First-principles data

Formula & System & Method & Remark & Result \\
\hline
hydroxylated wurtzite ZnO(0001) (5.6 bridging OH/nm²) & C atom (in C5H15N2Sn; bonded to 3 H and Sn) of the adsorbed product of the step O-H* + SnMe(NMe2)3 → O-SnMe(NMe2)2* + HNMe2, adsorbed at a surface density of 0.92 × 10¹⁴ per cm² & PBEsol ΔSCF on r2SCAN+rVV10 geometries & its lab check passed, but had no case like this; the slab has an unscreened polarization field; the slab's own field lowers the top's lines by roughly 0.2 eV against the substrate's; the product may have lower forms & C 1s core-level binding energy (CLBE, from the surface's pre-adsorption vacuum level, aligned to one measured peak) 286.97 eV \\
SiMe3(NHSiMe3) adsorbed on bare β-Si3N4(0001) & intact molecule, surface coverage 0.67 nm^-2 & r2SCAN+rVV10 & the surface is metastable, as it has a lower form; at best metastable, as a reacted form is lower in r2SCAN+rVV10 & energy cost of deforming the surface to its adsorbed geometry 0.64 eV; deformation energy of the adsorbate 1.16 eV; ΔE_int of the deformed adsorbate and slab -3.89 eV; ΔE_c,nl on adsorption (nonlocal dispersion term) -0.71 eV \\